DFT results

[r²SCAN] trigonal Ag3CoC6N6 (No. 162): vibrational free energy at 50 K = 97 meV per atom, vibrational free energy at 100 K = 93 meV per atom, vibrational free energy at 200 K = 78 meV per atom, vibrational free energy at 298 K = 55 meV per atom, vibrational free energy at 600 K = -48 meV per atom, vibrational free energy at 1000 K = -235 meV per atom
[r2SCAN+U] weberite-type U2Ba2O7, at 300 K: median free path of the heat carriers = 3.3 nm, κ-weighted median phonon speed = 2.2 km/s, median phonon lifetime (heat-carrying modes) = 2.3 ps
[r²SCAN] triclinic CuSr2BaF8 (No. 2): phonon cut-off frequency ν_max = 527 1/cm, highest long-wavelength LO phonon frequency ωLO = 527 1/cm, arithmetic mean of the phonon frequencies = 218 1/cm, Debye temp. (from avg. phonon frequency) = 417 K, maximum phonon gap = 22 1/cm, phonon zero-point energy EZP = 40.5 meV per atom
[r2SCAN + spin-orbit coupling] orthorhombic InBi2AgS5 (No. 36), n-type carriers (remark: The undoped crystal's own electrons and holes change the coefficient by 10 μV/K or more up to 10¹⁸ per cm³ at 900 K, and the second set's often at heavier doping and lower temperature too. Those values hang on the gap, and on giving electrons and holes the same relaxation time. r2SCAN usually makes a gap too narrow. HSE06 gives these bands a gap of 1.51 eV): max. power factor/τ (T = 300 K) = 5.3 ×10¹⁰ W/(m K² s), max. power factor/τ (T = 600 K) = 14 ×10¹⁰ W/(m K² s), max. power factor/τ (T = 900 K) = 20 ×10¹⁰ W/(m K² s)